DFT results

## antipolar o-ZrO$_{2}$ (010) film (Pbca, freestanding, 6 cation layers thick), indexed with a = 10.1 Å, b = 5.3 Å, c = 5.1 Å, clean slab biaxially strained by -3%
r2SCAN+rVV10 results
remark: not checked against measurements
mean bond length of O bound to 2 cations (at the surface): 2.00 Å
mean Bader charge of O bound to 2 cations (at the surface): -1.27 e
mean bond length of O bound to 3 cations (at the surface): 2.05 Å
mean Bader charge of O bound to 3 cations (at the surface): -1.30 e
mean bond length of O bound to 4 cations (at the surface): 2.21 Å
mean Bader charge of O bound to 4 cations (at the surface): -1.34 e

## freestanding (112)-oriented tetragonal Hf$_{0.5}$Zr$_{0.5}$O$_{2}$ (P42/nmc) thin film with a thickness of 10 cation layers, orientation given in the axes of a 3.6 × 3.6 × 5.2 Å cell, Hf planes alternating with Zr planes, both faces clean
r2SCAN+rVV10 results
remark: not checked against measurements; it may have no barrier to the lower form; only metastable
mean bond length of O bound to 2 cations (at the surface): 2.01 Å
mean Bader charge of O bound to 2 cations (at the surface): -1.25 e
mean bond length of O bound to 3 cations (at the surface): 2.11 Å
mean Bader charge of O bound to 3 cations (at the surface): -1.31 e

## substrate-free HfO$_{2}$ film with a thickness of 4 cation layers, cut parallel to the (100) plane of the polar Pca21 crystal, polar axis [001], no adsorbates
r2SCAN+rVV10 results
remark: not checked against measurements
mean bond length of O bound to 2 cations (at the surface): 2.01 Å
mean Bader charge of O bound to 2 cations (at the surface): -1.27 e
mean bond length of O bound to 3 cations (at the surface): 2.08 Å
mean Bader charge of O bound to 3 cations (at the surface): -1.31 e
mean bond length of O bound to 4 cations (at the surface): 2.23 Å
mean Bader charge of O bound to 4 cations (at the surface): -1.33 e

## unsupported (110) nanosheet of 4 cation layers taken from the Pbcn polymorph of SnO$_{2}$ (isostructural with α-PbO$_{2}$), bare slab, Miller indices for a 4.7 × 5.7 × 5.2 Å cell
r2SCAN+rVV10 results
remark: not checked against measurements
mean bond length of O bound to 2 cations (at the surface): 2.00 Å
mean Bader charge of O bound to 2 cations (at the surface): -1.19 e
mean bond length of O bound to 3 cations (at the surface): 2.06 Å
mean Bader charge of O bound to 3 cations (at the surface): -1.27 e

## suspended 4-cation-layer-thick TiO$_{2}$ membrane cut parallel to the (101) plane of anatase (I41/amd), 2×1 supercell, 1 H$_{2}$O adsorbed on each surface per 39 Å² cell
r2SCAN+rVV10 results
remark: not checked against measurements
mean bond length of O bound to 2 cations (at the surface): 1.85 Å
mean Bader charge of O bound to 2 cations (at the surface): -1.08 e
mean bond length of O bound to 3 cations (at the surface): 1.97 Å
mean Bader charge of O bound to 3 cations (at the surface): -1.20 e
mean bond length of H2O bound to 1 cation (at the surface): 2.26 Å
mean Bader charge of H2O bound to 1 cation (at the surface): 0.04 e

## C2/m β-Ga$_{2}$O$_{3}$ as a free-standing (010) film of 7 cation layers, bare slab, Miller indices for a 12.2 × 3.0 × 5.8 Å cell
r2SCAN+rVV10 results
remark: not checked against measurements; it may have no barrier to the lower form; only metastable
mean bond length of O bound to 2 cations (at the face with the lower vacuum level): 1.80 Å
mean Bader charge of O bound to 2 cations (at the face with the lower vacuum level): -1.21 e
mean bond length of O bound to 3 cations (at the face with the lower vacuum level): 1.93 Å
mean Bader charge of O bound to 3 cations (at the face with the lower vacuum level): -1.24 e

## a free-standing (10-10) film of 12 cation layers cut from α (corundum, R-3c) Al2O3, indexed on a 4.8 × 4.8 × 13.0 Å cell, with 2 H2O taken up on each face per 62 Å² cell
r2SCAN+rVV10 results
remark: not checked against measurements
mean bond length of O bound to 2 cations (at the surface): 1.74 Å
mean Bader charge of O bound to 2 cations (at the surface): -1.64 e
mean bond length of O bound to 3 cations (at the surface): 1.86 Å
mean Bader charge of O bound to 3 cations (at the surface): -1.64 e
mean bond length of OH bound to 2 cations (at the surface): 1.87 Å
mean Bader charge of OH bound to 2 cations (at the surface): -0.85 e